Calculated properties

| Formula | Symmetry | System | Theory | Remark | Bulk modulus B [GPa] | experimental value |
|---|---|---|---|---|---|---|
| ordered Zr0.25Ti0.75S2 | No. 166 | - | HSE06+D3(BJ) | - | 49 | - |
| Zr6FeSb2 | No. 189 | - | r²SCAN | - | 121 | - |
| Ag2Fe3Ge | No. 166 | - | PET-OMat-S (machine-learned potential) | not the ground state | 113 | - |
| ordered Cd0.375Hg0.25Zn0.375S | No. 156 | - | Stillinger-Weber (force field) | - | 78 | - |
| P (phosphorus) | No. 221 | - | optB88-vdW | - | 106 | bulk modulus 95 GPa (simple cubic, powder, high-pressure phase, extrapolated to zero pressure, diamond anvil XRD) |
| TiMo4Cu | F-43m | - | GGA-PBEsol | - | 196 | - |
| GaB2NP2 | P3m1 | on the lattice of GaB2NAs2 | r²SCAN | - | 105 | - |
| Ni7AuSn8 | No. 164 | - | HSE | - | 121 | - |
| Co5Cu2Ag7 | No. 123 | - | MACE-MPA-0 (machine-learned potential) | - | 118 | - |
| Nb3ZnIn2 | P4/mmm | - | r²SCAN | - | 145 | - |
| Hg2BeTe3 | I4/mmm | - | GGA-PBEsol | - | 60 | - |
| Ni5In2 | No. 66 | - | GGA-PBEsol | - | 163 | - |
| ordered Hf0.5Ti0.5Cl3 | No. 225 | - | GGA-PBEsol | - | 45 | - |
| Pb5Sn3 | No. 123 | - | rev-vdW-DF2 | - | 39 | - |
| Sr2CN2H2 | No. 164 | - | HSE | - | 48 | - |
| GaS (gallium(II) sulfide) | No. 164 | - | r²SCAN+D3(BJ) | - | 38 | GaS (P63/mmc): bulk modulus 37 GPa |
| V5CoGe2 | No. 115 | - | MACE-MPA-0 (machine-learned potential) | - | 178 | - |
| tetragonal LiYO2 | I41/amd | - | MACE-MPA-0 (machine-learned potential) | - | 84 | - |
| Rb2TiClBr5 | No. 107 | - | PET-OMAD-S (machine-learned potential) | - | 14 | - |
| Ca4N2ClI | R-3m | - | PET-OMat-S+D3(BJ) (machine-learned potential) | - | 58 | - |
| InBiS2 | R-3m | - | WC | - | 63 | - |
| V2Ir3Zn | No. 123 | - | PET-MAD-S 1.6 (machine-learned potential) | - | 225 | - |
| HfNi4Hg | No. 216 | - | r²SCAN | - | 193 | - |
| Rb2PtBrCl2I | No. 38 | - | PET-OMat-S (machine-learned potential) | - | 9 | - |
| Sc6SiTe4S | No. 12 | - | GGA-PBEsol | - | 72 | - |
| MnCu2Ga | Fm-3m | started as I4/mmm | MACE-MPA-0 (machine-learned potential) | - | 113 | - |
| Cr2AgN | No. 59 | - | PET-OMat-S (machine-learned potential) | not the ground state | 101 | - |
| ordered Sn0.5Ge0.5Se | No. 123 | - | LDA | - | 63 | - |
| InCdCrBr6 | No. 149 | - | SevenNet-l3i5 (machine-learned potential) | - | 15 | - |
| SrPt2Zn3 | No. 12 | - | PET-OMat-S (machine-learned potential) | - | 68 | - |
| orthorhombic palladium monogermanide | - | - | PET-OMAD-S (machine-learned potential) | - | 135 | - |
| ordered PbSnSe0.5Te1.5 | No. 12 | - | MACE-MPA-0 (machine-learned potential) | - | 38 | - |